First-principles data

Compound  Symmetry  Case  Method  Remark  Electron effective mass m* [mₑ]
ordered Sr0.5Ca0.5I2  P2/m  2D sheet, 1-layer-thick film  HISS+SOC  doubtful  0.51
SrAu2SnSe4  I222  -  PBEsol  doubtful  0.37
Sb6Se4S2Te3  P-1  -  HSE06+D3  -  0.16
Ti3Pt2NiGe3  Imm2  -  r2SCAN  -  1.48